First-principles data

According to DFT (LDA), the (001) surface of Pd3Ni (C2/c) (8.8 Å film) has a density of states within about 0.2 eV of the Fermi level of 1.808 states/eV per atom, a spin polarisation near the Fermi level of -56.55 % and a largest spin moment on one atom of 0.916 μB.
According to DFT (LDA), a (0001) slab of Cu (copper) (approx. thickness 13 Å, Rh instead of the outermost Cu) has a density of states within about 0.2 eV of the Fermi level of 0.962 states/eV per atom.
According to DFT-PBE, GeSb₂Sn (R3m, #160) has a density of states within about 0.2 eV of the Fermi level of 0.387 states/eV per atom.
At the DFT-PBE level, the (100) surface of ZrPtGe2 (Pmn21) (4.1 Å film) shows a density of states within about 0.2 eV of the Fermi level of 0.547 states/eV per atom.